First-principles data

Within PBEsol, Co2NCl (P-4m2) is found to have a length of lattice vector a of 2.945 Å, a lattice parameter c of 5.613 Å, a mass density of 5.707 g/cm³ and a mean nearest-neighbour distance of 1.917 Å.

ScGe2SbTe5 (P3m1, no. 156) (ε_biax = -2% in the (0001) plane) was studied in rev-vdW-DF2, where its length of lattice vector a equals 4.130 Å, its lattice parameter c equals 17.34 Å, its mass density equals 6.161 g/cm³, its mean nearest-neighbour distance equals 2.911 Å, its shortest Te–X distance (X in the first shell) equals 2.870 Å and its largest Te–ligand distance in the first coordination shell equals 3.254 Å.

Na6MnAs4 (P6_3mc, no. 186) was studied in PBE, where its length of lattice vector a equals 9.413 Å and its lattice parameter c equals 7.146 Å.

CuInO2 (P4mm, no. 99) was studied in PBE, where its length of lattice vector a equals 3.996 Å, its lattice parameter c equals 3.294 Å, its mass density equals 6.641 g/cm³, its mean nearest-neighbour distance equals 2.073 Å, its shortest O–X distance (X in the first shell) equals 2.013 Å and its largest O–ligand distance in the first coordination shell equals 2.253 Å.

SbVSe2Te2 (P2/m) was studied in PBEsol, where its length of lattice vector a equals 6.020 Å, its unit-cell edge length b equals 3.644 Å, its lattice parameter c equals 7.012 Å, its mass density equals 6.325 g/cm³, its mean nearest-neighbour distance equals 2.594 Å and its conventional-cell β equals 90.83 deg.

Within PBEsol, a sheet of TiSSe (+2.4% uniaxial strain in its plane, at right angles to a shortest lattice vector) is found to have a length of lattice vector a of 3.384 Å, a unit-cell edge length b of 6.058 Å, a mean nearest-neighbour distance of 2.439 Å, a separation of the outermost nuclei along the surface normal of 3.122 Å, a shortest Ti–X distance (X in the first shell) of 2.382 Å and a largest Ti–ligand distance in the first coordination shell of 2.560 Å.

Within rev-vdW-DF2, Cu3Fe3SSe5 (P3m1, no. 156) is found to have a length of lattice vector a of 3.826 Å, a lattice parameter c of 18.14 Å, a mass density of 5.671 g/cm³, a mean nearest-neighbour distance of 2.333 Å, a shortest Se–X distance (X in the first shell) of 2.331 Å and a largest Se–ligand distance in the first coordination shell of 2.564 Å.

CdGeSb2Te5 (P3m1, no. 156) was studied in rev-vdW-DF2, where its length of lattice vector a equals 4.320 Å, its lattice parameter c equals 16.90 Å, its mass density equals 6.483 g/cm³, its mean nearest-neighbour distance equals 3.014 Å, its shortest Cd–X distance (X in the first shell) equals 3.022 Å and its largest Cd–ligand distance in the first coordination shell equals 3.042 Å.

Janus SnSSe (P3m1, no. 156) was studied in PBE+D3(BJ), where its length of lattice vector a equals 3.754 Å, its lattice parameter c equals 5.910 Å, its mass density equals 5.289 g/cm³, its mean nearest-neighbour distance equals 2.643 Å, its shortest Se–X distance (X in the first shell) equals 2.700 Å and its largest Se–ligand distance in the first coordination shell equals 2.700 Å.

Within PBEsol, GaAlN2 (P3m1) is found to have a length of lattice vector a of 3.146 Å, a lattice parameter c of 5.096 Å, a mass density of 4.741 g/cm³, a mean nearest-neighbour distance of 1.909 Å, a shortest Ga–X distance (X in the first shell) of 1.933 Å and a largest Ga–ligand distance in the first coordination shell of 1.960 Å.

Within PBEsol, RuTiS4 (Cmmm, no. 65) (external pressure of 5 GPa) is found to have a length of lattice vector a of 7.731 Å, a unit-cell edge length b of 7.780 Å, a lattice parameter c of 3.442 Å, a mass density of 4.446 g/cm³, a mean nearest-neighbour distance of 2.301 Å and a shortest Ru–X distance (X in the first shell) of 2.282 Å.

Within PBEsol, GeTaCSn (P3m1, no. 156) is found to have a length of lattice vector a of 3.399 Å, a lattice parameter c of 22.77 Å, a mass density of 8.405 g/cm³, a mean nearest-neighbour distance of 2.301 Å, a shortest Ge–X distance (X in the first shell) of 2.646 Å and a largest Ge–ligand distance in the first coordination shell of 3.399 Å.